{"formula": "bare W(110)", "case": "reaction [S]* + Mo(C6H6)2 → [S]Mo(C6H6)* + C6H6 at a full inhibitor layer of butanethiol (bound by BuSH → C4H9* + S* + ½ H2; 2.7 per nm²), 1.48 nm² cell", "xc": "r²SCAN+rVV10", "remark": "an unconfirmed saddle", "Bader charge of the reacting S atom at the transition state [e]": -0.96, "Bader charge of the reacting Mo atom at the transition state [e]": 1.21}
{"formula": "aqueous conversion of [VOCl2(OH)(H2O)2] (distorted octahedral, singlet) to [VOCl2(OH)] (tetrahedral, singlet)", "case": "balanced by liquid water", "xc": "r²SCAN-D4/SMD//B3LYP-D4 with no outer waters", "remark": "not checked against measurements", "standard Gibbs energy change at 25 °C [kJ/mol]": -2.2}
{"formula": "clean Si0.75Ge0.25(001)-2×1, strained to the lattice of Si (−1.0%)", "case": "reaction Si2H6(g) → Si2H5* + H* (dissociative adsorption; Si2H5 goes to the Ge atom and H to the Si atom) at the two atoms of one dimer (bare Si and bare Ge), 2.36 nm² cell", "xc": "HSE06-D3(BJ)//r²SCAN+rVV10", "remark": "not checked against measurements; one random arrangement of the alloy", "adsorption energy before reaction (negative if bound) [eV]": -0.83, "reaction energy (from the separated reactants to the product) [eV]": -2.32}
{"formula": "clean (111) surface of copper", "case": "reaction MoCp2H2 → C10H11Mo* + H* (by C-H scission; MoCp2H2 = bis(cyclopentadienyl)dihydridomolybdenum), 0.88 nm² cell", "xc": "RPBE//r²SCAN+rVV10", "remark": "r2SCAN+rVV10 missed its lab check on barriers", "activation barrier (from the adsorbed state) [eV]": 1.14, "transition-state energy (relative to the separated reactants) [eV]": 1.52}
{"formula": "the reaction HCOOH* → HCOO* + H* on Mo(110) precovered with 6.2 O per nm²", "case": "1.12 nm² cell", "xc": "optB88-vdW//rev-vdW-DF2", "remark": "the same calculation in rev-vdW-DF2 missed its lab check on clean surfaces' barriers; the barrier may be too high, as the path starts above the reactants' lowest state; any barrier to entering the layer is left out", "energy of the transition state relative to the gas-phase reactant [eV]": -0.69}
{"formula": "amorphous phase of Ta2O5", "case": "one N2 molecule, at one cell's bottleneck, in a ring of 5 Ta and 5 O atoms, centred 1.58 Å from the nearest atom of the undisturbed glass, closest contact N to O 2.21 Å, at the transition state", "xc": "r²SCAN+rVV10", "remark": "a learned potential made the glass; bonds of the glass change", "harmonic wavenumber of the guest with the glass held still (highest mode) [cm-1]": 2420, "harmonic wavenumber of the guest with the glass held still (2nd highest mode) [cm-1]": 410, "harmonic wavenumber of the guest with the glass held still (3rd highest mode) [cm-1]": 360, "harmonic wavenumber of the guest with the glass held still (4th highest mode) [cm-1]": 340, "harmonic wavenumber of the guest with the glass held still (5th highest mode) [cm-1]": 200}
{"formula": "oxidation of the Ge–Sn bond in the GeSn cluster model GeF3-SnH3 by H2O2 in aqueous solution", "case": "3 further explicit waters, etchant at 1 mol/L, multistep oxidation", "xc": "LC-ωPBE-D3(BJ)/SMD//B3LYP-D4", "remark": "this method missed its lab check", "Gibbs energy barrier at 25 °C (largest rise from the reactants or any minimum reached first, even off the path) [kJ/mol]": 127.1, "log10 of the Eyring rate per bond in s⁻¹ (25 °C, 1 mol/L of etchant)": -9.5}
{"formula": "Co(tmeda)(C2H4)Cl adsorbed on Al/Co-terminated CoAl(110)", "case": "tmeda: tetramethylethylenediamine", "xc": "rev-vdW-DF2", "remark": "a pose with a barely broken bond is lower; some starts fell apart, so it may be short-lived", "net Bader charge on the adsorbate [e]": -1.49, "work function change on adsorption (one adsorbate per 1.6 nm²) [eV]": -1.45, "highest harmonic wavenumber of the adsorbate [cm-1]": 3053}
{"formula": "chlorine-passivated Ge(100)-2×1 surface with one chlorine atom on each dimer atom", "case": "etch step (*Ge)2(*GeCl)GeCl + H2O(g) → (*Ge)2GeCl(OH) + *GeHCl (H2O breaking the Ge-Ge dimer bond), 1.28 nm² cell", "xc": "HSE06-D3(BJ)//r²SCAN+rVV10 with a ωB97M-V cluster correction", "remark": "r2SCAN+rVV10 missed its lab check on barriers", "activation barrier (from the adsorbed state) [eV]": 1.36, "transition-state energy (relative to the separated reactants) [eV]": 1.01, "reverse barrier [eV]": 0.46, "overall barrier (largest rise from any state to a later one) [eV]": 1.36}
{"formula": "Li1 Rh3", "sg": "Imm2", "case": "r2SCAN structure, axes a < c < b", "xc": "r²SCAN + Boltzmann transport with a constant mean free path", "remark": "not checked against measurements", "transverse orbital magnetoresistance Δρ/ρ (averaged over three axes, with field times mean free path at 100 T nm) [%]": 1.0, "transverse orbital magnetoresistance Δρ/ρ (averaged over three axes, with field times mean free path at 1000 T nm) [%]": 32, "longitudinal orbital magnetoresistance Δρ/ρ (averaged over three axes, with field times mean free path at 100 T nm) [%]": 0.22, "longitudinal orbital magnetoresistance Δρ/ρ (averaged over three axes, with field times mean free path at 1000 T nm) [%]": 6.1}
{"formula": "ZrO2", "sg": "Pca21", "case": "Ir on Zr's site, with the pure elements as reservoirs", "xc": "HSE", "remark": "a hybrid suits this metal reservoir poorly; not checked against measurements", "formation energy with Fermi level at valence band top (charge -1) [eV]": 12.56, "formation energy with Fermi level at valence band top (charge -3) [eV]": 20.41}
{"formula": "Rh2 Si1", "sg": "Pnma", "xc": "RPBE + Boltzmann transport", "remark": "the same calculation in r2SCAN missed its lab check; the mean free path is too short for Boltzmann transport to be reliable", "phonon-limited resistivity at 295 K (along a) [μΩ cm]": 64.4, "phonon-limited resistivity at 295 K (along b) [μΩ cm]": 70.8, "phonon-limited resistivity at 295 K (along c) [μΩ cm]": 45.2, "phonon-limited resistivity at 295 K (averaged over directions) [μΩ cm]": 57.9}
{"formula": "Nb", "sg": "Im-3m", "case": "free-standing 0.45 nm diameter [110] nanowire, 4 atoms per repeat", "xc": "r²SCAN", "remark": "magnetic here, unlike the bulk, perhaps spuriously", "mean change in bond length on relaxing from the ideal cut [%]": -8.1, "largest distance between nuclei across the wire [Å]": 2.4}
{"formula": "gaseous MgF", "xc": "PBE0-D3(BJ)", "dipole moment [D]": 3.24, "HOMO energy [eV]": -5.75, "calculated HOMO-LUMO gap [eV]": 3.11, "zero-point energy [kJ/mol]": 4.2, "standard entropy at 298 K [J/(mol K)]": 221, "harmonic wavenumber of the strongest infrared band [cm-1]": 695}
{"formula": "the aqueous cleavage of the Si-Si bond of Si(SiH3)F2-SiH3 (a cluster model of silicon) by OH⁻ with N(CH3)4⁺", "case": "3 further explicit waters, etchant at 1 mol/L, its parts already together, associative path", "xc": "B3LYP-D4/C-PCM", "remark": "this method missed its lab check", "Gibbs energy rise at 25 °C (between the two points that set ωB97M-V's barrier) [kJ/mol]": 50.8}
{"formula": "amorphous multicomponent oxide with In, Ga and Zn cations in a mole ratio of 1:2:1", "case": "In atom (bonded to 6 O; 3.13 Å from the defect) at interstitial H (charge -1; as H on metal; nearest metals Zn at 1.6 Å, Ga at 1.8 Å, In at 3.1 Å, Ga at 3.2 Å and Ga at 3.2 Å)", "xc": "LAK on r²SCAN geometries", "remark": "such values missed their lab check, which had only other elements; a learned potential made the glass; usually not the lowest form at this charge", "quadrupole coupling C_Q of ¹¹⁵In [MHz]": 302}
{"formula": "free-standing (100) slab of tetragonal (P42/nmc) Hf0.5Zr0.5O2 with 5 cation layers", "case": "indexed on a 3.6 × 3.6 × 5.2 Å cell, Hf and Zr in alternate planes, bare", "xc": "LDA on r²SCAN+rVV10 geometries", "remark": "not checked against measurements", "surface energy (mean of both faces) [J/m2]": 1.8, "energy relative to the bulk monoclinic (P21/c) phase [meV per cation]": 907.0, "energy of the crystal that it was cut from relative to the bulk monoclinic (P21/c) phase [meV per cation]": 84.5, "magnitude of the difference between its faces' vacuum levels [eV]": 0.00}
{"formula": "gas-phase oxidative addition Rh(C2H4)2(acac) + NH3 → RhH(C2H4)2(acac)(NH2)", "case": "acac: acetylacetonate", "xc": "transition-state theory with Eckart tunneling on PBE0-D3(BJ)//ωB97X-D3(BJ)", "remark": "the same calculation in ωB97M-V missed its lab check on rates; may be far slower at low pressure", "log10 of the rate constant in cm³ molecule⁻¹ s⁻¹ (100 °C, high-pressure limit)": -35.2, "log10 of the rate constant in cm³ molecule⁻¹ s⁻¹ (200 °C, high-pressure limit)": -30.5, "log10 of the rate constant in cm³ molecule⁻¹ s⁻¹ (300 °C, high-pressure limit)": -27.4, "log10 of the rate constant in cm³ molecule⁻¹ s⁻¹ (400 °C, high-pressure limit)": -25.1}
{"formula": "gas-phase dissociative electron attachment e⁻ + Mo(O)Me → MoMe⁻ + O", "xc": "CCSD(T)//ωB97X-D3(BJ)", "remark": "not checked against measurements; some of this molecule's thresholds have a large triples correction", "thermochemical threshold energy at 0 K [eV]": 5.53}
{"formula": "the reaction Ru(chd)* + O* → Ru* + cyclo[CH(O)CH2CH2CHCHCH]* on Ru(0001)", "case": "chd: 1,3-cyclohexadiene", "xc": "RPBE//rev-vdW-DF2", "activation barrier from the separately adsorbed reactants [eV]": 2.83}
{"formula": "gas-phase reaction SiF3(NSi2H6) → SiF3 + NSi2H6", "case": "NSi2H6: disilylamido", "xc": "a collision-limit estimate on PBE0-D3(BJ)", "remark": "not checked against measurements", "log10 of an upper bound on the high-pressure rate constant in s⁻¹ (200 °C)": -35.0, "log10 of an upper bound on the high-pressure rate constant in s⁻¹ (300 °C)": -25.4, "log10 of an upper bound on the high-pressure rate constant in s⁻¹ (400 °C)": -18.8}
{"formula": "gas-phase reaction MoOBr3 + H2 → Mo(O)HBr2 + HBr", "xc": "CCSD(T)//PBE0-D3(BJ)", "remark": "not checked against measurements", "reaction enthalpy at 298 K [kJ/mol]": 85.6}
{"formula": "the reaction Si2H6* + F* → SiH3SiH2* + HF* on Si-terminated Mo3Si(110)", "xc": "r²SCAN+rVV10//rev-vdW-DF2", "remark": "not checked against measurements; an adsorbate has partly split", "reaction energy (each species adsorbed separately) [eV]": 0.60}
{"formula": "amorphous multicomponent oxide with In, Ga and Zn cations in a mole ratio of 1:1:4", "case": "O atom (bonded to 1 In, 1 Ga and 2 Zn; 2.87 Å from the defect) at interstitial H (charge -1; as H on metal; nearest metals Ga at 1.5 Å, Ga at 2.3 Å, Zn at 2.5 Å, Zn at 3.0 Å and Ga at 3.1 Å)", "xc": "r²SCAN", "remark": "such values missed their lab check; a learned potential made the glass; usually not the lowest form at this charge; the sign means little, as η is near 1", "quadrupole coupling C_Q of ¹⁷O [MHz]": -2.01, "field-gradient asymmetry η": 0.90}